monoclinic Ti2ZrPb3O9 (space group Cm), Nb_Zr by r2SCAN with HSE06 band edges => emission FWHM at 300 K for hole capture in charge state 0 0.41 eV
gurimite (V2Ba3O8), Si_V by DFT-HSE06 => transition level ε(+/0) measured from the VBM 0.76 eV, donor ionization energy (+/0) 4.63 eV, acceptor ionization energy (0/−) 1.32 eV, transition level ε(0/−) measured down from the CBM 4.06 eV
(510)-oriented monoclinic Sc5O2 surface (space group C2/c), terminated by O over 5 Sc by DFT-r2SCAN => WF 3.38 eV
AgInS2 (space group Pna21), neutral S vacancy, site 4a at 0.07 0.62 0.36, S-rich by DFT-r2SCAN => energy of formation 2.11 eV